| Compound | System | Functional | Remark | Result |
|---|---|---|---|---|
| pristine Cu(100) | reaction Ru(EtCp)2 → C14H17Ru* + H* (by C-H scission; Ru(EtCp)2 = bis(ethylcyclopentadienyl)ruthenium) at a full inhibitor layer of butanethiol (bound by BuSH → C4H9S* + ½ H2; 5.9 per nm²), 1.01 nm² surface unit cell, gas-phase pressure of 10 Pa | transition-state theory on rev-vdW-DF2//r2SCAN+rVV10 | not checked against measurements; a surface atom is drawn up, over an unknown barrier; crowded by its periodic images; from a constrained structure, not a true saddle; its electronic state is in doubt; with estimated vibrations | Arrhenius Ea of the reaction from the adsorbed state at 250 °C 4.23 eV; log10(k/s⁻¹) from the adsorbed state at 250 °C -27.1 |
| bare TiN(100) | reaction MoO2(acac)2 → C10H13MoO6* + H* (by C-H scission, on the surface's metal atoms; MoO2(acac)2 = bis(acetylacetonato)dioxomolybdenum) at a full inhibitor layer of butanethiol (bound by BuSH → C4H9S* + ½ H2; 5.6 per nm²), 1.78 nm² cell, gas at 10 Pa | transition-state theory on optB88-vdW//r2SCAN+rVV10 | not checked against measurements; from a constrained structure, not a true saddle; its electronic state is in doubt; the reference layer relaxed to a lower form; with estimated vibrations | Arrhenius Ea of the reaction from the adsorbed state at 250 °C 4.06 eV; log10(k/s⁻¹) from the adsorbed state at 250 °C -30.1 |
| amorphous SiO2 with 4.1×10¹⁴ OH/cm² | reaction [C7H5O2]* + Ru(tmm)(CO)3 → [C7H5O2]Ru(tmm)(CO)2* + CO (Ru(tmm)(CO)3 = tricarbonyl(trimethylenemethane)ruthenium) at a full inhibitor layer of benzoic acid (bound by PhCOOH + OH* → C7H5O2* + H2O; 3.4 per nm²), less one molecule per cell,, 1.45 nm² surface unit cell, gas-phase pressure of 10 Pa | transition-state theory on rev-vdW-DF2//r2SCAN+rVV10 | not checked against measurements; an unconfirmed saddle; one patch of a glass that a learned potential made; the slab has a lower form; with estimated vibrations | Arrhenius Ea of the reaction from the adsorbed state at 250 °C 1.77 eV; log10(k/s⁻¹) from the adsorbed state at 250 °C -3.0; log10 of the backward rate constant (s⁻¹) at 250 °C 8.4; log10 of the reactive uptake coefficient at 250 °C -14.4 |
| amorphous HfO2 with 6.7×10¹⁴ OH/cm² | reaction Hf(NMe2)4 → HfC8H24N4(H)* (in which the surface's O-H bond parts, with what it took from the surface in brackets; Hf(NMe2)4 = tetrakis(dimethylamido)hafnium) at a full inhibitor layer of 1-octanethiol (bound by OctSH + OH* → C8H17S* + H2O; 4.2 per nm²), less one molecule per cell,, 1.19 nm² surface unit cell, gas-phase pressure of 10 Pa | transition-state theory on HSE06-D3(BJ)//r2SCAN+rVV10 | not checked against measurements; from a constrained structure, not a true saddle; one patch of a glass that a learned potential made; the top may be a constrained point on the way into the layer; with estimated vibrations | Arrhenius Ea of the reaction from the adsorbed state at 250 °C 0.69 eV; log10(k/s⁻¹) from the adsorbed state at 250 °C 3.2; log10 of the backward rate constant (s⁻¹) at 250 °C 3.0; log10 of the forward turnover frequency in s⁻¹ at 250 °C, neglecting the reverse reaction -5.5 |
| Ru(0001) with 1 ML of H in fcc hollow sites | reaction Hf(MeCp)2Me(OMe) → C14H19HfO* + H* (by C-H scission; Hf(MeCp)2Me(OMe) = methoxo(methyl)bis(methylcyclopentadienyl)hafnium), 1.01 nm² surface unit cell, gas-phase pressure of 10 Pa | transition-state theory on r2SCAN+rVV10 | this method missed its lab check on sticking probabilities; another reaction may be faster; crowded by its periodic images | Arrhenius Ea of the reaction from the adsorbed state at 250 °C 1.51 eV; log10 of the first-order pre-exponential factor for reaction of the adsorbed species in s⁻¹ at 250 °C 12.8; log10(k/s⁻¹) from the adsorbed state at 250 °C -1.7 |
| pristine W(110) | reaction Ru(tmm)(CO)3 → C7H5O3Ru* + H* (by C-H scission; Ru(tmm)(CO)3 = tricarbonyl(trimethylenemethane)ruthenium) at a full inhibitor layer of pyridine (bound by pyridine → C5H4N* + ½ H2; 4.7 per nm²), less one molecule per cell,, 1.48 nm² surface unit cell, gas-phase pressure of 10 Pa | transition-state theory on rev-vdW-DF2//r2SCAN+rVV10 | not checked against measurements; the inhibitors move aside, over an unknown barrier; the top may be a constrained point on the way into the layer; with estimated vibrations | Arrhenius Ea of the reaction from the adsorbed state at 250 °C 0.49 eV; log10(k/s⁻¹) from the adsorbed state at 250 °C 5.6; log10 of the backward rate constant (s⁻¹) at 250 °C 5.1; log10 of the reactive uptake coefficient at 250 °C -6.5 |